{"compound": "polar o-HfO₂ with 3.12% of the cations replaced by Te", "system": "unstressed, one Hf₃₁TeO₆₄ SQS, +P to −P along the lowest unconstrained path located, 32 f.u. switched", "method": "r2SCAN+rVV10", "remark": "not checked against measurements", "transition-state energy for polarization switching, relative to the initial polar state [meV per formula unit]": 64.9}